DFT results

Q: What does DFT-r2SCAN give for triclinic NiCuSe₂ (P1̄)?
A: The reflectivity at 450 nm is 39 %, the reflectivity at 550 nm is 47 %, the reflectivity at 633 nm is 50 % and the reflectivity at 650 nm is 52 %.